{"formula": "monoclinic ZrTaONS2", "sg": "P21, #4", "xc": "DFT (r2SCAN)", "net magnetic moment μ [μB/atom]": 0.00}
{"formula": "orthorhombic MgPd3O6", "sg": "Cmmm, #65", "xc": "r²SCAN+rVV10", "net magnetic moment μ [μB/atom]": 0.00}